Calculations on an O atom (bonded to 1 In and 3 Zn; 3.33 Å from the defect) at an O vacancy (charge 0; the missing O was bonded to 4 Zn; nearest metals Zn at 1.4 Å, Zn at 1.6 Å, Zn at 1.7 Å, Zn at 2.3 Å and Zn at 3.1 Å) in non-crystalline In-Zn oxide of metal composition In:Zn = 1:2 with r2SCAN meta-GGA (remark: such values missed their lab check; a learned potential made the glass) yield a quadrupole coupling C_Q of ¹⁷O of -1.44 MHz and a field-gradient asymmetry η of 0.50.